First-principles data

We ran DFT (r2SCAN) on rhombohedral As2BaCu4 (R-3m) and found that its DOS near E_F (about ±0.4 eV) is 0.244 states/eV per atom.
When the (001) surface of Ag2ZnF5 (Cmcm) (5.3 Å film) is calculated with hybrid DFT (HSE06), the work function Φ is 7.23 eV.